Calculated properties

The (104) surface of Mn3CoAl4 (P4/mmm) (ending in Mn3CoAl4 over Mn3CoAl4) was studied in DFT (r2SCAN), where its surface energy per unit area equals 1.77 J/m2. Within DFT (r2SCAN), the (1 1 0) face of Ca4IrGa (C2/c) (outermost layer CaGa, subsurface Ca) is found to have a surface energy per unit area of 0.67 J/m2. Within r²SCAN+rVV10, the (1 0 -1) face of C26H20N4O18Tb2 (P-1) (outermost layer H (out of CH), subsurface 2 H (out of CH2O), O, half a layer of C2H2O2, CO (out of CH2O), C (out of CH) and C2H) is found to have a surface energy per unit area of 0.30 J/m2. Within DFT (r2SCAN), the (1 0 0) face of Sc2ZrMoO8 (Cmmm) (outermost layer O, subsurface O) is found to have a surface energy per unit area of 1.46 J/m2. The (0 1 0) face of Ba2MnO3 (C2/c) (outermost layer half a layer of Mn4O2, subsurface 2 O) was studied in r²SCAN+U, where its surface energy per unit area equals 0.78 J/m2. The (010) surface of AuSbTe (C2/c) (ending in AuSb over Te) was studied in r²SCAN+rVV10, where its surface energy per unit area equals 0.41 J/m2. Within DFT (r2SCAN), the (10-10) surface of ThIrAl (P-62m) (ending in Th over Ir) is found to have a surface energy per unit area of 1.60 J/m2. Within DFT (r2SCAN), the (120) surface of Cu2MnSiSe4 (Pmn21) (ending in CuSe over MnSe and Se) is found to have a surface energy per unit area of 0.25 J/m2. The (11-20) face of NaSr3SbO6 (R-3c) (outermost layer 2 Sr, subsurface 2 O) was studied in DFT (r2SCAN), where its surface energy per unit area equals 1.02 J/m2. Within DFT (r2SCAN), the (2 0 -1) face of Ba2Mn2As2O (C2/m) (outermost layer As, subsurface Mn) is found to have a surface energy per unit area of 0.95 J/m2. The (0 0 1) face of YScCu (Pnma) (outermost layer Y, subsurface Cu) was studied in DFT (r2SCAN), where its surface energy per unit area equals 1.35 J/m2. The (1 1 0) face of cubic lanthanum aluminate (outermost layer half a layer of O, subsurface LaAlO) was studied in DFT (r2SCAN), where its surface energy per unit area equals 1.57 J/m2. The (11-20) face of vanadium monoselenide (P63/mmc) (outermost layer Se, subsurface V) was studied in DFT (r2SCAN), where its surface energy per unit area equals 1.11 J/m2. The (0 1 1) face of La3Y2Mg3 (Immm) (outermost layer half a layer of Mg, subsurface La and Y) was studied in DFT (r2SCAN), where its surface energy per unit area equals 0.89 J/m2. The (1 1 0) face of Pd3Zn5 (Cmmm) (outermost layer half a layer of Zn, subsurface Pd) was studied in DFT (r2SCAN), where its surface energy per unit area equals 1.38 J/m2. Within DFT (r2SCAN), the (110) surface of SnMoO4 (I41md) (ending in half a plane of O over half a plane of O and SnMo) is found to have a surface energy per unit area of 0.84 J/m2. Within DFT (r2SCAN), the (0 1 1) face of Cu7Ag (Pmmm) (outermost layer half a layer of Cu, subsurface Cu, Cu, Cu and Ag) is found to have a surface energy per unit area of 1.65 J/m2. The (110) surface of inverse spinel Zn2SnO4 (Imma) (ending in half a plane of Zn over ZnSnO4) was studied in DFT (r2SCAN), where its surface energy per unit area equals 1.19 J/m2. Within DFT (r2SCAN), the (0 0 1) face of M'-type ytterbium tantalate (outermost layer half a layer of O, subsurface O, YbTa, O and 2 O) is found to have a surface energy per unit area of 1.28 J/m2. Within r²SCAN+rVV10, the (1 0 1) face of RbPrTe4 (P4/nbm) (outermost layer Te, subsurface Te and RbPr) is found to have a surface energy per unit area of 0.55 J/m2. Within r²SCAN+rVV10, the (0 1 0) face of SbSe2 (C2/m) (outermost layer SbSe2, subsurface SbSe2) is found to have a surface energy per unit area of 0.41 J/m2. The (3 1 -1) face of Hf3Sn2S8 (C2/m) (outermost layer S, subsurface S and Hf) was studied in DFT (r2SCAN), where its surface energy per unit area equals 0.38 J/m2. Within r²SCAN+rVV10, the (310) surface of Na2AuBi (Cmcm) (ending in Bi over Na) is found to have a surface energy per unit area of 0.50 J/m2. The (110) surface of Sr4Ru3O10 (Cmce) (ending in O (out of RuO) over SrO2, Ru (out of RuO) and SrO2) was studied in DFT (r2SCAN), where its surface energy per unit area equals 1.38 J/m2. Within DFT (r2SCAN), the (1 0 0) face of SmRhZn (Pnma) (outermost layer Sm, subsurface Zn) is found to have a surface energy per unit area of 1.33 J/m2. The (0 0 1) face of EuCu2Sn2 (C2/m) (outermost layer Sn, subsurface Cu) was studied in DFT (r2SCAN), where its surface energy per unit area equals 1.20 J/m2. The (1 1 0) face of Mn2Ga5 (P4/mbm) (outermost layer MnGa2, subsurface 2 Ga) was studied in DFT (r2SCAN), where its surface energy per unit area equals 1.08 J/m2. The (10-14) face of AgCoS2 (R-3m) (outermost layer S, subsurface AgCo) was studied in DFT (r2SCAN), where its surface energy per unit area equals 1.10 J/m2. Within DFT (r2SCAN), the (1 1 0) face of dimolybdenum nitride (I41/amd) (outermost layer Mo2N, subsurface Mo2N) is found to have a surface energy per unit area of 2.78 J/m2. The (1 3 0) face of BaYCuSe3 (Cmcm) (outermost layer Cu, subsurface Ba) was studied in r²SCAN+rVV10, where its surface energy per unit area equals 0.59 J/m2. The (001) surface of Ba2Nb6O15(TeO3)2 (C2/m) (ending in half a plane of O over Ba) was studied in DFT (r2SCAN), where its surface energy per unit area equals 0.77 J/m2. Within DFT (r2SCAN), the (0 1 3) face of Mg6Sn2Ge (Immm) (outermost layer Mg, subsurface 2 Mg) is found to have a surface energy per unit area of 0.55 J/m2.